First-principles data

Crystal; Space group; System; Theory; Result
strontium indium phosphide (Sr3In2P4); Pnnm; (001)-oriented surface, film 6.4 angstroms in thickness; HSE06; surface formation energy 0.90 J/m²
Ge2SSe; P3m1; As substituting for Se, 1 in 9; rVV10; "a-axis length 3.762 angstrom; c 7.929 angstrom; avg. dopant–NN distance (3 neighbors) 2.576 angstrom; volumetric strain based on volume per atom -1.193 %"
low-temperature orthorhombic sodium cyanide; Pmmn; -; PBEsol; average volume per atom 15.7 A^3/atom
rubidium rhodium fluoride (Rb2RhF6); P-3m1; -; r2SCAN+D3(BJ); highest spin moment of any atom 0.651 μB
calcium magnesium fluoride (CaMgF4); C2/c; (110)-oriented surface, film 9.6 angstroms in thickness; HISS; ionization energy 9.66 eV
Mg2Sc2MnS6; C2/m; -; r2SCAN; average volume per atom 19.4 A^3/atom
copper indium chromium selenide (CuInCr4Se8); I-4m2; As substitutional on Se (AsSe) (next to 3 Cr and 1 Cu), 1 in every 16 substituted; PBEsol+DMFT; "maximum PM-phase persistent d-shell moment 3.200 μB; instantaneous d-shell moment (maximum over sites) 3.421 μB"
Mg3Au2Zn2; Cmmm; (110) surface, 11.9 Å film; r2SCAN+SOC; calculated VBM–CBM gap 0.00 eV
TiAl3-type Pd3In; I4/mmm; Zr substitutional on In (ZrIn), 1 in every 8 substituted; r2SCAN+SOC; density of states within about 0.4 eV of the Fermi energy 0.426 states/eV per atom
intermetallic BaPtSn3; I4mm; neutral Pt-on-Sn antisite defect (PtSn) (9-fold site), 25-atom host supercell; PBEsol; density of states within about 0.4 eV of the Fermi energy 0.386 states/eV per atom
PbB2Se4; I422; (100) surface, 14.8 Å film; HISS+SOC; ionization energy 6.34 eV
Ti3CAsN; P-3m1; S substitutional on N (SN), 1 in every 8 substituted; r2SCAN; substitution energy 2.06 eV